Calculated properties

r2SCAN+rVV10 predicts that the band of the symmetric Ru-C stretch of CH bonded to two C and Ru (mixed with the skeletal bend at Ru bonded to seven C and O; one mode per cell) at the reacting site before the step O-Ru(C5H5)(CO)2* + H2O → O-Ru(OH)(CO)2* + CpH (earlier: RuCpEt(CO)2 binds at O-H and loses Et as C2H6) on hydroxylated (101) face of α-cristobalite SiO2 with 4.9 OH nm⁻² present as single silanols (1.6 nm² surface cell) (remark: not checked against measurements; less sure, as it couples to atoms that were held) has an infrared intensity (per cell, field normal to the surface) of 2.7 km/mol.